* Y3InO (Pm-3m): WC VRH Poisson's ratio 0.258, polycrystalline longitudinal sound velocity 5.019 km/s, speed of sound (shear waves, polycrystal) 2.866 km/s, Debye characteristic temperature from elastic data 342.5 K
* Zr3TiC (Pm-3m): HSE06 hybrid DFT VRH Poisson's ratio 0.307, polycrystalline longitudinal sound velocity 6.097 km/s, speed of sound (shear waves, polycrystal) 3.216 km/s, Debye characteristic temperature from elastic data 402.3 K